Computed values

r²SCAN run on interstitial C at the Σ5(210)[001] STGB in CsCl-type NiAl, 2.73 solute atoms/nm² finished: minimum C-Ni internuclear distance = 2.01 Å, minimum C-Al internuclear distance = 2.14 Å, carbon solute charge by Bader partitioning = -1.78 e, extra boundary-normal displacement of the grains compared with the clean boundary (positive = expansion) = 0.07 Å
r²SCAN run on cubic AlNi₃ (Pm3̄m), C interstitial, lowest-energy site, C coordinated by 6 Ni (remark: run without spin, though r2SCAN would give the crystal moments) finished: shortest carbon-nickel distance = 1.84 Å, distance from C to the nearest ideal Ni lattice site = 1.76 Å